1. BaIn2Mg2Sc [P-3m1]: optB86b-vdW volume 28.3 Å³/atom